formula & space group & system & functional & remark & result \\
\hline
ScCu$_2$Zn & P4/mmm, #123 & - & r2SCAN meta-GGA & - & DOS within ~0.2 eV of E$_F$ 0.463 states/eV per atom; average v$_F$ 5.970 10⁵ m/s; G$_H$ 42.59 GPa; aggregate Young's modulus Y (VRH) 113.0 GPa; C$_{11}$ 131.7 GPa; C$_{12}$ 91.68 GPa \\
SnSc2Se2Te2 & C2 & C2 order & SevenNet-0+D3(BJ) (machine-learned potential) & - & maximum phonon frequency at Γ (simulation cell) 211.8 cm-1; energy relative to the Imm2 ordering -19.55 meV per atom \\
InGaAlSb$_3$ & Cm, #8 & +1.5% uniaxial strain parallel to [001] & r2SCAN meta-GGA & without LO-TO splitting & top zone-centre optical mode 309 cm-1 \\
Zr$_5$Se$_6$Te$_4$ & P$\bar{3}$m1, #164 & (0001) biaxial strain, ε = +1% & SCAN+rVV10 & - & calculated band gap 0.00 eV \\
Au7AgCuSn3 & Imm2 & -1.2% uniaxial strain along [010] & MACE-MPA-0 (machine-learned potential) & - & strain-induced change in total energy 0.227 meV per atom; tension-positive uniaxial stress -0.314 GPa \\
A-type plutonium(III) oxide & - & +1.2% uniaxial strain parallel to [11$\bar{2}$0] & DFT (PBEsol) & - & magnetic moment per atom 2.00 μ_B/atom \\
discandium carbide & P$\bar{3}$m1, #164 & - & HSEsol & - & calculated band gap 0.00 eV \\
ZrSnPtS6 & P3m1 & - & HSE06+D3 & - & calculated lowest direct band-gap energy E$_{dir}$ 2.073 eV \\